Simulation summary

bare Ru(0001), I atom (bonded to 3 Ru of the surface; one of 2 alike) of reacted SiH2I2 (split into Si (on Ru), 2 × H (on Ru) and 2 × I (on Ru)), coverage 0.99 per nm²
functional: r2SCAN on r2SCAN+rVV10 geometries
remark: other products may be lower
ground-state q_Bader(I): -0.18 e
Bader charge of I with the core hole (hole charge included): 0.07 e
screening electrons gained by the adsorbate with the core hole (Bader count, which overstates charge transfer): 0.80
range of initial-state I 3d5/2 core-level shifts among like atoms (max − min): 0.18 eV